| crystal | symmetry | case | method | remark | result |
|---|---|---|---|---|---|
| orthorhombic Al₈P₅As₃ | No. 38 | Amm2-type order, 54% pairs of dissimilar atoms | mBJ | - | calculated bandgap 2.07 eV |
| orthorhombic NiPt₄Fe₅ | No. 47 | - | EAM (force field) | - | V/N 12.5 Å³ per atom |
| hexagonal CuCN₂ | No. 194 | - | HSE06 | - | formation enthalpy 0.53 eV atom⁻¹ |
| orthorhombic CaSr₃O₄ | No. 65 | - | r2SCAN | - | hole effective mass (harmonic mean over directions) 0.892 m_e; G_H 63.83 GPa; isotropic Young's modulus in the Voigt–Reuss–Hill (VRH) scheme 157.4 GPa; VRH Poisson's ratio 0.233; aggregate compressional wave velocity V_P 6.293 km/s |
| monoclinic GaBAl₃O₈ | No. 8 | - | LDA | doubtful: the average over energy may be far from the value at the Fermi level itself, and can even change the other way | near-Fermi-level density of states (DOS, window half-width ≈ 0.4 eV) 0.397 states/eV per atom |
| triclinic Zr₂HfS₅Te | No. 1 | +2% (001) biaxial strain | r2SCAN+D3(BJ) | - | hole effective mass (harmonic mean over directions) 0.800 m_e; elastic strain energy 8.700 meV/atom; mean in-plane stress σ_∥ (positive = tensile) 2.791 GPa |
| Y4IrTe3 | Cmmm | P2/m order | PBEsol | doubtful: a label or description may not fit the structure that was computed | near-Fermi-level density of states (DOS, window half-width ≈ 0.4 eV) 0.613 states/eV per atom; total-energy difference E − E(ordered Cmmm) 0.001 meV/atom |
| orthorhombic SeO₂ | No. 26 | +2% (010) biaxial strain | GAM | - | hole effective mass (harmonic mean over directions) 1.979 m_e; median optical transition energy 6.883 eV |
| trigonal Al₂MgGeO₆ | No. 164 | - | r2SCAN+D3(BJ) | - | optical absorption threshold at 10 per micron 5.231 eV; reflectance at 589 nm 8.359 %; index of refraction n for 589 nm light 1.813; imaginary part of the refractive index at 589 nm 0.017; index of refraction n for 193 nm light 1.943; imaginary part of the refractive index at 193 nm 0.277 |
| rhombohedral InLaBi₂O₆ | No. 146 | - | PBEsol | - | V/N 15.6 Å³ per atom |
| hexagonal Sn₂WS₄Se₂ | No. 187 | - | TPSSh | doubtful: the step to a band edge, which was taken from another method's bands, may not hold here | calculated bandgap 0.36 eV |
| orthorhombic YAsS | No. 62 | - | rev-vdW-DF2 | - | calculated bandgap 0.00 eV |
| tetragonal MgNa₂SiS₄ | No. 121 | - | PBEsol | - | density 2.391 g cm⁻³; nearest-neighbor distance averaged over all atoms 2.389 angstrom; a 7.112 angstrom; unit-cell parameter c 6.223 angstrom; ⟨d⟩ from the Si site to its 4 NNs 2.147 angstrom |
| Fr4MgP2 | R-3m | - | PET-MAD-S 1.6 (machine-learned potential) | - | lowest Γ-point phonon frequency excluding acoustic modes (imaginary reported as negative) 23.79 1/cm |
| triclinic C₄Cl₄S₃ | No. 2 | -1.5% (001) biaxial strain | HSE06+D3 | - | calculated minimum direct band gap 3.320 eV; elastic strain energy 0.636 meV/atom; mean in-plane stress σ_∥ (positive = tensile) -0.229 GPa |
| monoclinic Al₃CoTa₄ | No. 8 | - | PET-OMat-S (machine-learned potential) | without LO-TO splitting | ω_max(Γ) 336 1/cm |